First-principles data

rutile TiO2 (P42/mnm), Ga on Ti's site next to a vacancy of O, charge 0, spin 1/2, about C1 symmetry, nucleus: Ti with 6 O at 1.84 to 2.06 Å, 2.82 Å from the atom with the most spin by PBEsol on HSE06 geometries (remark: hardly checked against measurements for such a metal; the defect's images may have set the spin's place; much of the isotropic part may be the PAW potential's error; the orbital term is left out, and may be large) => isotropic hyperfine parameter a for ⁴⁷Ti 4.43 MHz
antiferrodistortive SrTiO₃, Os incorporated on the Ti sublattice, charge +3, spin 1/2, about C1 symmetry, nucleus: Ti with 6 O at 1.86 to 2.11 Å, 4.0 Å from the atom with the most spin, mean of 2 alike by DD-PBE0 on HSE06 geometries (remark: hardly checked against measurements for such a metal; some of the distortion may be the host's own) => isotropic hyperfine parameter a for ⁴⁷Ti 0.57 MHz, ⁴⁷Ti anisotropic hyperfine coupling b (A∥ = a + 2b) -0.03 MHz